compound  case  functional  remark  quadrupole coupling C_Q of ¹⁷O [MHz]  field-gradient asymmetry η
non-crystalline InGaZnO₄ formed by cooling at 270 kelvin per picosecond  O atom (bonded to 2 In and 2 Ga; 3.42 Å from the defect) at an O vacancy (charge +2; the missing O was bonded to 1 In, 1 Ga and 2 Zn; nearest metals In at 2.4 Å, Zn at 2.4 Å, Ga at 2.6 Å, Zn at 3.0 Å and Zn at 3.2 Å)  r2SCAN  such values missed their lab check; a learned potential made the glass; the sign means little, as η is near 1  3.70  0.91